DFT results

Q: What does r2SCAN meta-GGA give for Fe3Ir5 (Cmmm)?
A: The CIELAB chroma C*ab is 1, the lightness L* is 88, the redness (a*) is -1, the color coordinate b* is 1, the lowest principal plasma energy is 3.05 eV and the second-largest principal plasma energy ħω_p as a fraction of the largest is 0.86.

Q: What does r2SCAN meta-GGA give for Ga2CoY (Cmmm)?
A: The CIELAB chroma C*ab is 16, the lightness L* is 79, the redness (a*) is -1, the color coordinate b* is 16, the lowest principal plasma energy is 1.32 eV and the second-largest principal plasma energy ħω_p as a fraction of the largest is 0.67.

Q: What does r2SCAN meta-GGA give for Mn2Ho (P63/mmc)?
A: The CIELAB chroma C*ab is 3, the lightness L* is 76, the redness (a*) is 2, the color coordinate b* is 3, the lowest principal plasma energy is 0.93 eV and the second-largest principal plasma energy ħω_p as a fraction of the largest is 0.82.

Task: estimate the r2SCAN meta-GGA result for D019 GaMn3.
Answer: CIELAB chroma C*ab 4, lightness L* 74, redness (a*) 3, color coordinate b* 2, lowest principal plasma energy 2.45 eV and second-largest principal plasma energy ħω_p as a fraction of the largest 0.83

Task: estimate the r2SCAN meta-GGA result for Be2Mn (P63/mmc).
Answer: CIELAB chroma C*ab 2, lightness L* 77, redness (a*) 1, color coordinate b* 2, lowest principal plasma energy 1.50 eV and second-largest principal plasma energy ħω_p as a fraction of the largest 0.73

Q: What does r2SCAN meta-GGA give for Mn3Hf (P3m1)?
A: The CIELAB chroma C*ab is 2, the lightness L* is 78, the redness (a*) is 1, the color coordinate b* is 2, the lowest principal plasma energy is 0.74 eV and the second-largest principal plasma energy ħω_p as a fraction of the largest is 0.71.

Q: What does r2SCAN meta-GGA give for Mn2B3 (Cmcm)?
A: The CIELAB chroma C*ab is 4, the lightness L* is 77, the redness (a*) is 1, the color coordinate b* is 4, the lowest principal plasma energy is 2.43 eV and the second-largest principal plasma energy ħω_p as a fraction of the largest is 0.94.

Q: What does r2SCAN meta-GGA give for Ti3CoSe6 (R-3)?
A: The CIELAB chroma C*ab is 3, the lightness L* is 66, the redness (a*) is 1, the color coordinate b* is 3, the lowest principal plasma energy is 0.97 eV and the second-largest principal plasma energy ħω_p as a fraction of the largest is 0.95.

Task: estimate the r2SCAN meta-GGA result for Heusler Ru2MnGa (Fm-3m).
Answer: CIELAB chroma C*ab 1, lightness L* 80.3, redness (a*) 0.00, color coordinate b* -1, lowest principal plasma energy 2.59 eV and second-largest principal plasma energy ħω_p as a fraction of the largest 1

Q: What does r2SCAN+rVV10 give for Pt6UEr (P4/mmm)?
A: The CIELAB chroma C*ab is 5, the lightness L* is 79, the redness (a*) is -2, the color coordinate b* is -5, the lowest principal plasma energy is 1.68 eV and the second-largest principal plasma energy ħω_p as a fraction of the largest is 0.95.

Q: What does r2SCAN meta-GGA give for CoPbGe (F-43m)?
A: The CIELAB chroma C*ab is 4, the lightness L* is 80, the redness (a*) is 3, the color coordinate b* is 2, the lowest principal plasma energy is 3.12 eV and the second-largest principal plasma energy ħω_p as a fraction of the largest is 1.

Q: What does r2SCAN meta-GGA give for orthorhombic SnTi3?
A: The CIELAB chroma C*ab is 1, the lightness L* is 76, the redness (a*) is 0.00, the color coordinate b* is 1, the lowest principal plasma energy is 1.39 eV and the second-largest principal plasma energy ħω_p as a fraction of the largest is 0.96.

Task: estimate the r2SCAN+D4 result for TiSCl (Pmmn).
Answer: CIELAB chroma C*ab 10, lightness L* 50, redness (a*) -7, color coordinate b* -7, lowest principal plasma energy 0.20 eV and second-largest principal plasma energy ħω_p as a fraction of the largest 0.36

Task: estimate the r2SCAN meta-GGA result for beta-cobalt aluminide.
Answer: CIELAB chroma C*ab 9, lightness L* 75.8, redness (a*) -1, color coordinate b* 9, lowest principal plasma energy 3.94 eV and second-largest principal plasma energy ħω_p as a fraction of the largest 0.83